PBE+D2 predicts that a two-dimensional structure of ZrCl (remark: doubtful) has a density of electronic states g(E) within roughly 0.2 eV on either side of the Fermi level of 0.243 states/eV per atom. SevenNet-l3i5 (machine-learned potential) gives CsSnClIBr (Pmmm) (1 + 1 superlattice) a ΔEf of -1.26 eV/atom. PBE+D2 gives a two-dimensional structure of GeSb2Te4 (remark: doubtful) an E_vac − E_CBM of 4.15 eV. GGA-PBEsol gives CuPt-ordered Ga2PAs (R3m) a hole effective mass (harmonic mean over directions) of 0.138 m0.